Calculated properties

Calculations on KAu(SeH)₂ (space group C2) with r2SCAN+rVV10 yield a net magnetization of 0.0 μB per atom. Calculations on YNi2B2C (space group I4/mmm) with DFT (r2SCAN) yield a net magnetization of 0.0 μB per atom. Calculations on CaGaSn (space group P-6m2) with DFT (r2SCAN) yield a net magnetization of 0.0 μB per atom. Calculations on Ba₂ZrTe₄ (space group Pbam) with r2SCAN+rVV10 yield a net magnetization of 0.0 μB per atom. With DFT (r2SCAN), we obtain for Na₂HfSb₂ (space group P-3m1) a net magnetization of 0.0 μB per atom. Calculations on RbBiHf2O6 (space group R3) with DFT (r2SCAN) yield a net magnetization of 0.0 μB per atom. Calculations on K2BaMgAs2 (space group Pmc21) with DFT (r2SCAN) yield a net magnetization of 0.0 μB per atom. With r2SCAN+rVV10, we obtain for K₂Sr₂N (space group R-3m) a net magnetization of 0.0 μB per atom.